First-principles data

| Crystal | Space group | System | Functional | on-site spring constant k_min of phosphorus in the most compliant direction [eV/Å²] | on-site force constant of P along the intermediate principal axis [eV/Å²] | on-site force constant of P along the stiffest direction [eV/Å²] |
|---|---|---|---|---|---|---|
| cubic BAs | F-43m | interstitial P, charge +1 | r²SCAN | 11.3 | 19.7 | 28.5 |